Al(acac)I2 adsorbed on Al/Cu-terminated η2-CuAl(001) (axes b < c < a), acac: acetylacetonate | rev-vdW-DF2 (remark: some starts fell apart, so it may be short-lived) | d_max(Al-I) within the adsorbate 2.60 Å
one Se atom on suspended 1H-MoS2 monolayer with a closest-spaced top–bottom pair of S vacancies, saddle-point configuration for penetration | RPBE-D3(0) on r2SCAN+rVV10 geometries (remark: bonds of the sheet break open) | net spin magnetisation 2 μB
Mo(110)/w-Al0.67Sc0.33N(0001)/Mo(110) capacitor in short circuit, 8 cation planes thick, ordered alloy with zigzag chains of the rarer cation, at -1% biaxial strain, bcc Mo strained to fit the film, abrupt single-domain model | PBEsol on r2SCAN+rVV10 geometries (remark: not checked against measurements; the electrode is strained by up to 5.3%) | internal electric field along the film normal (positive along the polarization) -0.5 MV/cm
MFM capacitor at V = 0 (film: Pca21 HfO2 (001), both electrodes: TiN (111) with Ti termination), 8 cation planes thick, rock-salt TiN strained to fit the film, abrupt single-domain model, polarization counted from cubic fluorite, with 1/2 O removed for each outermost cation at its top interface, polarized away from the top interface | PBEsol on r2SCAN+rVV10 geometries (remark: not checked against measurements) | internal electric field along the film normal (positive along the polarization) 0.4 MV/cm
elementary step HCOOH* ⟶ CHOH* + O* on a Ru(0001) surface precovered with trimethylenemethane, C(CH2)3, at 2.9 nm⁻², 1.02 nm² cell, tmm: trimethylenemethane | rev-vdW-DF2 (remark: the barrier may be too high, as the path starts above the reactants' lowest state) | oxygen-carbon distance in the activated complex (bond being broken) 1.96 Å | magnitude of the imaginary frequency at the transition state in the rigid-slab approximation 417 cm⁻¹ | total net Bader charge of the adsorbed species in the TS geometry -0.83 e | zero-point energy correction to the forward activation energy -0.05 eV
interstitial B atom in a symmetric Ru(0001)/amorphous Al2O3/Ru(0001) structure, 1.5 Å from the terminating plane of the electrode at interface 1, density per area 10.5×10¹³ cm⁻² | LAK (remark: one site in one model; only its sign was checked against measurements) | electron barrier shift (positive for an increase in effective work function) 0.00 eV
the aqueous cleavage of the Ge-Ge bond of Ge(OH)-Ge at a corner of a ten-atom cage cut from germanium and capped with H, as on a (111) face (a cluster model of germanium) by water, 3 further explicit waters, in pure water, associative path | ωB97M-V/C-PCM//B3LYP-D4 (remark: this method missed its lab check; in ωB97M-V/SMD it lies below a neighboring minimum, so is no barrier from that side) | relative Gibbs free energy of TS1 (Ge-O bond forming and 2 H transfers, 25 °C, separated reactants set to zero) 130.9 kJ mol⁻¹ | Gibbs free energy of TS3 (H transfer) relative to the separated reactants at 25 °C 135.7 kJ mol⁻¹ | G_rel of the 4th TS (H transfer, 25 °C, zero at separated reactants) 146.8 kJ mol⁻¹
GaF3(01-12) (6-fold coordinated site), reaction Ga* + 3 F* + 3 H(Me2amd)(g) → Ga vacancy + Ga(Me2amd)3(g) + 3 HF(g) (Me2amd = N,N'-dimethylacetamidinate) at a top Ga atom (originally bonded to 6 F), surface unit cell of 2.01 nm² | rev-vdW-DF2//r2SCAN+rVV10 (remark: r2SCAN+rVV10 missed its lab check on which materials etch) | net reaction energy per atom removed 3.73 eV
gaseous Ga(GeH2CH3)(CH3)2 | ωB97X-D3(BJ) | dipole moment 1.10 D
amorphous In-Ga-Zn oxide (In:Ga:Zn = 2:1:3), O atom (neighbours Zn at 1.94 Å (which has 4 O), Ga at 1.99 Å (5 O), Zn at 2.16 Å (5 O), In at 2.27 Å (6 O)), defect-free, quenched sample 6 | r2SCAN ΔSCF (remark: not checked against measurements; a learned potential made the glass) | O 1s binding energy relative to the average for oxygen in the defect-free film -0.63 eV
clean Mo(110), surface Mo atom (bonded to 10 Mo, and to Cl and Al of the adsorbate; 0.1 Å above the adsorbate-free surface's top heavy atom; one of 2 alike) beside reacted AlMeCl2 (split into CH3Al (on Mo) and 2 × Cl (on Mo)), surface coverage 0.89 nm⁻² | r2SCAN ΔSCF on r2SCAN+rVV10 geometries (remark: its lab check passed, but had no case like this; other products may be lower) | Mo 3d5/2 core-level binding energy relative to EF (calibrated against one experimental peak) 227.68 eV | Mo 3d5/2 chemical shift referenced to the substrate's own Mo 3d5/2 line -0.22 eV | Mo 3d5/2 XPS shift due to initial-state effects, measured from the substrate's own peak -0.11 eV | final-state term of ΔEB(Mo 3d5/2) relative to the substrate peak -0.11 eV
4H-carborundum, O_C-N_C pair, hexagonal–hexagonal C site pair, spin magnetic moment per defect of 0 μB at charge +3 and 1 μB at charge +2 | r2SCAN meta-GGA (remark: the pair isn't bound at some charges; such values missed their lab check) | reorganisation energy λ for q = +3, starting at the q = +2 equilibrium geometry 1.10 eV | Huang–Rhys factor in charge state +3, starting from the geometry of charge state +2 22 | ħω_eff, charge state q = +3, along the +3/+2 configuration coordinate 48 meV | reorganisation energy λ for q = +2, starting at the q = +3 equilibrium geometry 0.46 eV | Huang–Rhys factor in charge state +2, starting from the geometry of charge state +3 9.0 | ħω_eff, charge state q = +2, along the +3/+2 configuration coordinate 44 meV
HfZrO4 (Pc), W on Hf's site next to Y on Zr's site, polar orthorhombic phase, Hf and Zr in alternate (001) planes, charge -1, spin 1, about C1 symmetry, nucleus: Hf with 7 O at 2.05 to 2.24 Å, 3.52 Å from the atom with the most spin | r2SCAN on HSE06 geometries (remark: hardly checked against measurements for such a metal; the isotropic part lacks core polarization) | isotropic hyperfine coupling constant of ¹⁷⁷Hf 5.28 MHz | axial part (A∥ − A_iso)/2 of the ¹⁷⁷Hf hyperfine tensor 0.30 MHz
m-hafnium(IV) oxide, Ta_Hf-Sr_Hf pair, most stable configuration of each charge state | r2SCAN meta-GGA (remark: not checked against measurements) | defect relaxation volume for q = 0 9.9 Å3
clean Ir(111), band of the antisymmetric C-H stretch of CH2 bonded to two C (2 modes per cell) at the reacting site after the step Ru(EtCp)2 → C14H17Ru* + H* (Ru(EtCp)2 dissociates at a C-H bond of an ethyl's CH3), 1.0 nm² supercell | r2SCAN+rVV10 (remark: the product may have lower forms) | d_avg of the bonds involved in the stretching mode 1.099 Å | interatomic force constant along the bond axis, from the Cartesian Hessian 28.1 eV/Å²
P21/c ZrO2 with 6.25% of the cations replaced by Sn, on a (111) polar-phase template at -2% epitaxial strain, in its own energetically favored orientation, one Zr30Sn2O64 quasirandom configuration | r2SCAN meta-GGA (remark: not checked against measurements; the monoclinic phase is strongly distorted) | average clamped static dielectric constant 22.1 | strain-clamped static permittivity along the film normal, long axis at ~55° and twofold axis at ~55° to the normal, normal within its acute angle 20.9 | one third of the trace of the optical dielectric tensor 4.81 | lowest principal clamped static permittivity ε^S 16.2 | intermediate principal value of the clamped static dielectric tensor 21.9 | highest principal static k value at fixed strain 28.1
tetragonal (P42/nmc) Hf0.5Zr0.5O2 doped with Mg on 3.12% of the cation sites, with compensating vacancies on 1.56% and uncompensated vacancies on 1.56% of the O sites, relaxed lattice parameters and positions (zero stress), one Zr16Hf15MgO62 SQS, no configurational averaging | r2SCAN+rVV10 (remark: not checked against measurements; the cell is held, and may deform if free; the atoms moved further after the cell was relaxed, which leaves some stress) | one third of the trace of the optical dielectric tensor 5.05
bilayer WSSe along the AbA BcB → AbA CaC sliding path (bottom layer S-W-Se, top layer Se-W-S, read upward), 4 GPa out-of-plane compression, bottom-to-top site notation, anions capitalized | rev-vdW-DF2 (remark: not checked against measurements) | unit-cell parameter frozen at the single-layer value 3.234 Å | change in the electrostatic potential step (top vacuum minus bottom vacuum) 160.1 mV | switchable vertical polarization in 2D (half the absolute difference in areal dipole density between the two states) 0.709 pC/m | monolayer 2D elastic constant C11 137.3 N/m | monolayer 2D elastic constant C12 26.4 N/m
hydroxylated (0001) surface of hexagonal La2O3 with 10.0 OH groups per nm², surface O atom (bonded to 3 La, and to Zr of the adsorbate; 0.9 Å below the adsorbate-free surface's top heavy atom) beside the adsorbed product of the step O-H* + ZrCl4 → O-ZrCl3* + HCl, surface coverage 0.83 nm⁻² | r2SCAN on r2SCAN+rVV10 geometries (remark: one of several forms of this termination; the surface is metastable, as it has a lower form; the product may have lower forms; a little less sure, as it converged slowly) | Bader charge of O with the core hole (hole charge included) -0.81 e
hexagonal gallium mononitride, F_i-Cd_Ga pair, most stable configuration of each charge state | DD-r2SCAN (remark: the pair may not be bound; not checked against measurements) | relaxation volume ΔV_rel of the -2 charge state, Fermi energy at the valence band edge 16.9 Å3 | ΔV_rel (q = -2, EF = EC) 4.9 Å3 | strain derivative of the defect formation energy, dE_f/dε, for biaxial tension in the (001) plane, q = -2, EF at the VBM -297 meV/% | strain sensitivity of the defect formation energy under [100] uniaxial tensile stress, signed minimum over orientations (q = -2, Fermi level at VBM) -109 meV/% | max. dE_f/dε over orientations (uniaxial stress ∥ [100], tensile ε > 0, q = -2, EF = E_VBM) -96 meV/%
Pt(111)/w-Al0.67Sc0.33N(0001)/Pt(111) capacitor in short circuit, 8-cation-plane film, zigzag-chain ordered alloy, fcc Pt electrodes strained in-plane to match the film, sharp interfaces, single domain, Ru monolayer in place of the interfacial Pt plane of the top electrode, P directed away from the top interface | LDA on r2SCAN+rVV10 geometries (remark: not checked against measurements; an electrode reconstructed) | top-interface electron barrier change from the unmodified interface -0.23 eV
wurtzite Zn0.67Mg0.33O with lanthanum substituted on 4.17% of cation sites and a compensating cation-vacancy concentration of 2.08% of cation sites, relaxed lattice parameters and positions (zero stress), one Zn29Mg16La2O48 SQS, no configurational averaging | DFT-LDA (remark: not checked against measurements) | electromechanical coupling coefficient k_t² 15.2 %
amorphous In-Ga-Zn-O (In:Ga:Zn = 1:2:1), In atom (neighbours O at 2.13, 2.15, 2.16, 2.19, 2.20 and 2.26 Å; nearest metal Zn at 2.90 Å; 5.13 Å from the defect) at an O vacancy with one H 3.8 Å away (charge 0; as H on metal; the missing O was bonded to 1 In and 2 Ga; the metals nearest to the vacant site are In at 1.5 Å, Ga at 1.8 Å, Zn at 2.3 Å, Ga at 2.8 Å and Zn at 3.7 Å) | r2SCAN meta-GGA (remark: not checked against measurements; a learned potential made the glass; this method's Ga and In couplings were 30 to 70% too small in two measured radicals; the isotropic part lacks core polarization; this form is never the stable one in HSE06) | isotropic hyperfine constant A_iso of ¹¹⁵In 42.1 MHz | principal ¹¹⁵In hyperfine coupling constant of least magnitude 39.5 MHz | intermediate-magnitude principal value of the ¹¹⁵In hyperfine tensor 39.7 MHz | strongest principal hyperfine coupling to the indium-115 nucleus 47.1 MHz
MoO2I2(g) + CH3CH(CH3)OH(g) → MoO2(CH3CH(CH3)O)I(g) + HI(g) | ωB97M-V//ωB97X-D3(BJ) (remark: this method missed its lab check on transition metals' reaction enthalpies) | molar reaction enthalpy ΔrH at T = 298 K -8.0 kJ mol⁻¹ | ΔG_rxn (100 °C, 1 bar) 2.5 kJ mol⁻¹ | ΔG_rxn (200 °C, 1 bar) 5.7 kJ mol⁻¹ | ΔG_rxn (300 °C, 1 bar) 9.0 kJ mol⁻¹ | ΔG_rxn (400 °C, 1 bar) 12.3 kJ mol⁻¹